Calculations on a pair made of fluorine on the oxygen site and silicon on the lanthanum site in A-type La2O3 (charge +1, spin 1/2, on the O site with 6 La at a mean 2.73 Å, about C1 symmetry, nucleus: La with 7 O at 2.33 to 2.77 Å, 6.69 Å from the atom with the most spin) with r2SCAN on HSE06 geometries (remark: hardly checked against measurements for such a metal; this charge is never the stable one; the cell is far too small for this state; the orbital term is left out, and may be large; the isotropic part lacks core polarization) yield a ¹³⁹La isotropic hyperfine coupling constant of 22.7 MHz and an anisotropic ¹³⁹La hyperfine coupling constant b (A∥ = a + 2b) of -0.40 MHz.